According to DFT-PBEsol, Sc3Rh2Zn in P4/mmm has a calculated density of 6.692 g/cm³, a mean nearest-neighbour (NN) spacing of 2.774 Å, a cell length a of 3.192 Å, a length of lattice vector c of 9.887 Å and a mean distance between the rhodium site and the 8 closest atoms of 2.765 Å.

According to hybrid DFT (HSE06), Th$_{2}$As$_{2}$Se in P$\bar{3}$m1, #164 has a calculated E$_{g}$ (direct) of 0.802 eV.

At the DFT-PBEsol level, ordered Cd$_{0.5}$Zn$_{0.5}$Te in Pmc2$_{1}$, #26 (strained +1.5% in shear between [100] and [001]) shows a strain energy of 0.321 meV per atom and a σ$_{shear}$ of 0.222 GPa.

At the r2SCANh level, ordered Hg$_{0.5}$Mg$_{0.5}$Se$_{0.75}$Te$_{0.25}$ in P$\bar{4}$m2, #115 (+1.6% (100) biaxial strain, out-of-plane dimension fixed) shows a calculated bandgap energy of 0.96 eV.

According to DFT (r2SCAN), Al5N2P3 in R3m (-0.8% uniaxial strain along [11-20]) (remark: without LO-TO splitting) has a highest Γ-point phonon frequency of 751 cm-1.

According to DFT (r2SCAN), Zr3Bi2 in R-3m (remark: without LO-TO splitting) has a highest Γ-point phonon frequency of 200 cm-1.

At the MACE-MPA-0 (machine-learned potential) level, CdAl$_{4}$P$_{4}$Se in R3m, #160 shows a polycrystalline shear modulus in the Voigt-Reuss-Hill approximation of 34.38 GPa, a Young's modulus (Voigt–Reuss–Hill average) of 90.56 GPa, a single-crystal elastic constant C11 of 140.1 GPa, a single-crystal elastic constant C12 of 57.95 GPa, a single-crystal elastic constant C13 of 49.44 GPa and a single-crystal elastic constant C33 of 148.7 GPa.

At the DFT (r2SCAN) level, NbTi$_{2}$C$_{2}$N in P3m1, #156 shows an electrical resistivity at 300 K of 34.6 μΩ·cm.

According to DFT-PBEsol, ordered RbTa$_{0.5}$Nb$_{0.5}$O$_{3}$ in Imm2, #44 has a frequency of the lowest Γ-point optical mode (negative values denote imaginary frequencies) of 31.63 cm-1, an average ε$_{∞}$ of 5.436 and a n$_{∞}$ (orientational average) of 2.332.

According to HSE06+D3(BJ), silicon monotelluride in Cmc2$_{1}$, #36 (under biaxial strain of -1% in the (010) plane) has a frequency of the lowest Γ-point optical mode (negative values denote imaginary frequencies) of 63.10 cm-1.

According to hybrid DFT (HSE06), BaCaCu2Si2 in P-3m1 has a calculated bandgap energy of 0.00 eV.

According to hybrid DFT (HSE06), K$_{4}$InIBr$_{4}$ in I4/m, #87 (remark: doubtful: it includes the strain energy of another functional's geometry) has an enthalpy of mixing ΔH$_{mix}$ from the I4/m end members K$_{4}$InBr$_{5}$ and K$_{4}$InI$_{5}$ of 2.400 meV per atom.

According to hybrid DFT (HSE06), CsPbO$_{6}$I in P312, #149 (under 10 GPa pressure) has a calculated bandgap energy of 3.36 eV.

At the mBEEF level, the Mg-Ta-Ni compound MgTaNi$_{2}$ in P4/mmm, #123 shows an average volume per atom of 14.6 Å^3/atom.

According to DFT-PBEsol, the Ba-Ir-Ni-Ga compound BaIrNiGa in R3m, #160 has a single-crystal elastic constant C13 of 31.48 GPa, a single-crystal elastic constant C33 of 112.7 GPa, a single-crystal elastic constant C44 of 7.42 GPa, a direction-averaged Drude plasma frequency of 2.215 eV, a ħω_p,ab of 2.582 eV and a free-carrier plasma energy in the c direction of 1.176 eV.

At the DFT-PBEsol level, Mg2Hg3SeTe4 in R3m shows a heat of formation of -0.41 eV per atom.

At the DFT-PBEsol level, SbRuF$_{6}$ in R$\bar{3}$, #148 shows a heat of formation of -1.84 eV per atom.

According to hybrid DFT (HSE06), Mg2SiGeAs4 in I-4 has a calculated E$_{g}$ (direct) of 1.910 eV.

According to BEEF-vdW, the tin tungsten sulfide SnWS$_{4}$ in P2/m, #10 has an average volume per atom of 23.5 Å^3/atom.

According to SCAN, the Rh-Pt-Cu-Al compound RhPtCuAl in Pmmm, #47 has an electronic DOS in a window of about ±0.2 eV centered on the Fermi energy of 0.442 states/eV per atom and an avg. Fermi velocity v$_{F}$ of 3.582 10⁵ m/s.

According to MS0, the sodium magnesium zirconium telluride Na$_{2}$MgZrTe$_{4}$ in P2/m, #10 has an average volume per atom of 29.0 Å^3/atom.

According to DFT (LDA), ordered CuIn$_{0.5}$Al$_{0.5}$S$_{2}$ in I$\bar{4}$2m, #121 has a hole effective mass m$_{h}$* harmonically averaged over directions of 0.333 m_e.

According to DFT (r2SCAN), ordered HfTa$_{0.5}$Nb$_{0.5}$Ge in Immm, #71 has a frequency of the lowest Γ-point optical mode (negative values denote imaginary frequencies) of 92.44 cm-1.

According to optB88-vdW, TiMoS3Se in Cm (on the lattice of TiZrS3Se) has a net magnetization of 0.31 Bohr magnetons per atom.

According to PBEsol+DMFT, CaF2-type nickel disilicide (uniaxial [110] strain of +3%) has a largest screened d-shell local moment in the paramagnetic phase of 0.032 μ_B, a maximum equal-time d-shell moment of 0.975 μ_B and a quasiparticle mass enhancement 1/Z of 1.063.

According to RS-DDH, Pb2MgN6C6O6 in R-3 (on the lattice of Ba2MgN6C6O6) has a calculated bandgap energy of 5.63 eV.

According to DFT (r2SCAN), ordered Hg$_{0.5}$Cd$_{0.5}$S$_{0.5}$Te$_{0.5}$ in R3m, #160 has an average volume per atom of 30.4 Å^3/atom.

According to DFT (r2SCAN), the Lu-Zn-Al compound LuZnAl in Imma, #74 has an average volume per atom of 18.4 Å^3/atom.

At the hybrid DFT (HSE06) level, ordered Ba$_{1.5}$Ca$_{0.5}$BeN$_{2}$ in Amm2, #38 shows a calculated bandgap energy of 1.72 eV.

At the MACE-MPA-0 (machine-learned potential) level, GaAl3N2P2 in Pm (+4.5% uniaxial strain along [001], other dimensions held) shows a strain energy of 16.88 meV per atom and a uniaxial tensile stress (negative in compression) of 7.635 GPa.

According to PBE0, the silver calcium tin chloride Ag$_{2}$CaSnCl$_{6}$ in R3, #146 has a calculated E$_{g}$ (direct) of 5.194 eV, a polycrystalline shear modulus in the Voigt-Reuss-Hill approximation of 7.01 GPa, a Young's modulus (Voigt–Reuss–Hill average) of 19.49 GPa, a single-crystal elastic constant C11 of 40.33 GPa, a single-crystal elastic constant C12 of 25.89 GPa and a single-crystal elastic constant C13 of 25.10 GPa.

At the PET-OMat-S (machine-learned potential) level, Si$_{6}$GeCSn$_{4}$ in C2, #5 shows a heat of formation of 0.28 eV per atom.